formula  space group  system  method  result
TiV3C3  R3m  ε_biax = +3% in the (0001) plane  GAM  electronic DOS in a window of about ±0.2 eV centered on the Fermi energy 0.725 states/eV per atom; strain energy per atom 18.25 meV atom⁻¹; average in-plane stress (tensile positive) 9.930 GPa
Y3Sc2SiTe5  C2/m  ε_biax = +0.8% in the (010) plane  r2SCAN  d_max from Si to its first coordination shell 2.991 Å; out-of-plane strain normal to (010) -0.249 %
MgCo2Ge  P4/mmm  -  MACE-MPA-0 (machine-learned potential)  bulk modulus 142 GPa
CdTiSi2O7  C2  -  PBEsol  volume per atom 11.5 A^3/atom